Calculated properties

Cu2B2CS2 [I4/m] (no spin) was studied in DFT (PBE), where its bulk modulus K equals 62 GPa.
Within r2SCAN meta-GGA, PbBaF$_{6}$ [R$\bar{3}$m] is found to have a bulk modulus K of 54 GPa.